Computed values

| Formula | Space group | Functional | Result |
|---|---|---|---|
| orthorhombic La3Cu2Ga9 | No. 71 | r2SCAN meta-GGA | electrons per atom (filled shells, Ga 4s) 1.1; band centre from the Fermi level (filled shells, Ga 4s) -6.54 eV; electrons per atom (filled shells, Ga 4p) 2.1; band centre from the Fermi level (filled shells, Ga 4p) -3.16 eV |
| triclinic Li2PbPuBr8 | No. 2 | r²SCAN+U | electrons per atom (filled shells, Pb 6s) 2.0; band centre from the valence band top (filled shells, Pb 6s) -6.35 eV; electrons per atom (filled shells, Pb 6p) 1.3; electrons per atom (filled shells, Pu 6d) 2.3; electrons per atom (filled shells, Pu 5f) 4.9; band centre from the valence band top (filled shells, Pu 5f) -2.09 eV |
| Tl2AgCrBr6 | P21/c | r²SCAN+U+rVV10 | electrons per atom (filled shells, Tl 6s) 2.0; band centre from the valence band top (filled shells, Tl 6s) -3.40 eV; electrons per atom (filled shells, Tl 6p) 0.8; electrons per atom (filled shells, Ag 4d) 9.9; band centre from the valence band top (filled shells, Ag 4d) -2.41 eV; electrons per atom (filled shells, Cr 3d) 4.5 |
| triclinic CsSn2VBr8 | No. 2 | r²SCAN+U+rVV10 | electrons per atom (filled shells, Cs 5p) 6.0; band centre from the valence band top (filled shells, Cs 5p) -7.28 eV; electrons per atom (filled shells, Sn 5s) 1.9; band centre from the valence band top (filled shells, Sn 5s) -4.90 eV; electrons per atom (filled shells, Sn 5p) 1.5; electrons per atom (filled shells, V 3d) 3.5 |